DFT results

monoclinic W2Nb2S3Se5 (space group Pm, no. 6), neutral tungsten vacancy (VW) (next to 2 S and 4 Se), supercell of 24 atoms
functional: HSE06+D3(BJ)
DOS within ~0.4 eV of EF: 0.145 states/eV per atom

monoclinic GaAgOS (space group P21/c, no. 14)
functional: DFT-PBEsol
min. optical phonon freq. at Γ (imag. as negative): -28.08 1/cm